Calculated properties

When Ru$_{2}$CoCu [#187] is calculated with LDA, the density of states within about 0.2 eV of the Fermi level is 1.192 states/eV per atom, the mean Fermi velocity is 2.942 10⁵ m/s, the spin polarisation near the Fermi level is 21.06 % and the largest spin moment on one atom is 0.734 μB.
When Ca$_{2}$MgPt$_{2}$(1 0 0) [#71] (t$_{film}$ = 8.6 Å) is calculated with HSE06 (remark: doubtful), the density of states within about 0.2 eV of the Fermi level is 0.356 states/eV per atom.
When Sc$_{2}$SiSe [#166] is calculated with LDA, the density of states within about 0.2 eV of the Fermi level is 0.260 states/eV per atom and the mean Fermi velocity is 4.823 10⁵ m/s.
We ran HSE06 on La$_{3}$Pt$_{4}$Ge$_{2}$ [#12] and found that its density of states within about 0.2 eV of the Fermi level is 0.480 states/eV per atom.
We ran r2SCAN on Ag$_{4}$Al$_{3}$(0 0 1) [#139] (t$_{film}$ = 13.9 Å) and found that its density of states within about 0.2 eV of the Fermi level is 0.450 states/eV per atom.
When Au$_{5}$In(1 1 0) [#10] (t$_{film}$ = 8.5 Å) is calculated with HSE06 (remark: doubtful: the cells may differ in a second way, such as a distortion that only some of them made, so their differences needn't come from the stated change), the density of states within about 0.2 eV of the Fermi level is 0.274 states/eV per atom.
We ran PBEsol on the (110) surface of TiNb2Mn3 [P4/mmm] (8.5 Å film) (remark: doubtful) and found that its density of states within about 0.2 eV of the Fermi level is 1.006 states/eV per atom.
We ran r2SCAN-L on HfMnIrRh [#216] and found that its density of states within about 0.2 eV of the Fermi level is 0.351 states/eV per atom, its mean Fermi velocity is 3.887 10⁵ m/s, its spin polarisation near the Fermi level is -7.51 % and its largest spin moment on one atom is 3.935 μB.
When a slab cut parallel to the (110) plane of Rh$_{5}$CoAl$_{4}$ (thickness ~8 Å, Cu replacing the outermost Al atoms) is calculated with HSE06, the density of states within about 0.2 eV of the Fermi level is 0.382 states/eV per atom, the spin polarisation near the Fermi level is -10.78 % and the largest spin moment on one atom is 2.495 μB.
We ran HSE12s on CrCuAl(1 1 0) [#129] (t$_{film}$ = 8.3 Å) and found that its density of states within about 0.2 eV of the Fermi level is 0.418 states/eV per atom.
We ran HSE06 on a slab cut parallel to the (111) plane of NbW (thickness: approx. 7 Å) and found that its density of states within about 0.2 eV of the Fermi level is 0.812 states/eV per atom.
When the (100) surface of Pt2Cu [Cmcm] (7.5 Å film) is calculated with PBEsol, the density of states within about 0.2 eV of the Fermi level is 1.196 states/eV per atom.
We ran r2SCAN on Fe$_{5}$Al$_{4}$Si(1 1 0) [#123] (t$_{film}$ = 4.0 Å) and found that its density of states within about 0.2 eV of the Fermi level is 0.520 states/eV per atom, its spin polarisation near the Fermi level is -39.71 % and its largest spin moment on one atom is 2.766 μB.
When MgYZn(10-10) [#189] (t$_{film}$ = 19.3 Å) is calculated with BLYP, the density of states within about 0.2 eV of the Fermi level is 0.983 states/eV per atom.
When Sc$_{3}$AgIn$_{2}$(10-10) [#164] (t$_{film}$ = 4.3 Å) is calculated with HSEsol, the density of states within about 0.2 eV of the Fermi level is 0.788 states/eV per atom.
When Sc$_{3}$Co$_{2}$Pd(1 1 0) [#123] (t$_{film}$ = 6.7 Å) is calculated with HSE06 (remark: doubtful), the density of states within about 0.2 eV of the Fermi level is 0.364 states/eV per atom.
We ran HSE06+D3(BJ) on HfSbTe$_{4}$ [#12] and found that its density of states within about 0.2 eV of the Fermi level is 0.343 states/eV per atom.
We ran PBEsol on dichromium boride(1 0 0) [#140] (t$_{film}$ = 10.2 Å) and found that its density of states within about 0.2 eV of the Fermi level is 0.894 states/eV per atom, its spin polarisation near the Fermi level is 9.38 % and its largest spin moment on one atom is 1.320 μB.
When Co$_{2}$PtNi$_{2}$Al$_{5}$(1 1 0) [#123] (t$_{film}$ = 6.0 Å) is calculated with r2SCAN, the density of states within about 0.2 eV of the Fermi level is 0.656 states/eV per atom.
We ran BLYP on Sr2AlO4 [I4/mmm] and found that its density of states within about 0.2 eV of the Fermi level is 1.037 states/eV per atom.
We ran PBEsol on Fe$_{5}$Co$_{4}$Ge(1 0 0) [#12] (t$_{film}$ = 5.7 Å) and found that its density of states within about 0.2 eV of the Fermi level is 0.943 states/eV per atom, its spin polarisation near the Fermi level is -54.51 % and its largest spin moment on one atom is 2.932 μB.
We ran HSE03 on La$_{4}$PdNi(1 0 1) [#124] (t$_{film}$ = 7.1 Å) and found that its density of states within about 0.2 eV of the Fermi level is 0.841 states/eV per atom.
When the (11-20) surface of Ti4C2GeSn [P-6m2] (7.8 Å film) is calculated with HSE06, the density of states within about 0.2 eV of the Fermi level is 0.346 states/eV per atom.
When TiPtNiZn(1 0 0) [#119] (t$_{film}$ = 7.6 Å) is calculated with WC, the density of states within about 0.2 eV of the Fermi level is 0.783 states/eV per atom.
We ran HSE06 on Ti$_{3}$CuGa$_{3}$(0 0 1) [#12] (t$_{film}$ = 13.4 Å) and found that its density of states within about 0.2 eV of the Fermi level is 0.475 states/eV per atom.
When Ag$_{4}$Cu [#15] is calculated with LDA, the density of states within about 0.2 eV of the Fermi level is 0.257 states/eV per atom.
We ran HSE06 on the (100) surface of In4SbTe3 [I4/mmm] (15.3 Å film) (remark: doubtful) and found that its density of states within about 0.2 eV of the Fermi level is 0.338 states/eV per atom.
We ran WC on the (110) surface of ZrAu2Al [Fm-3m] (9.3 Å film) and found that its density of states within about 0.2 eV of the Fermi level is 0.648 states/eV per atom.
We ran vdW-DF2 on a slab cut parallel to the (001) plane of MoIr$_{2}$ (t$_{film}$ ≈ 11 Å, surface ∥ parent {0001}_hex, Rh replacing the outermost Ir) and found that its density of states within about 0.2 eV of the Fermi level is 1.004 states/eV per atom.
We ran PBEsol on NbPt$_{2}$(1 1 0) [#139] (t$_{film}$ = 11.9 Å) and found that its density of states within about 0.2 eV of the Fermi level is 0.553 states/eV per atom.
When MoCo$_{3}$Al$_{2}$ [#123] is calculated with r2SCAN, the density of states within about 0.2 eV of the Fermi level is 0.433 states/eV per atom.
We ran r2SCAN+rVV10 on ZrPt$_{7}$Si$_{2}$ [#139] and found that its density of states within about 0.2 eV of the Fermi level is 0.209 states/eV per atom.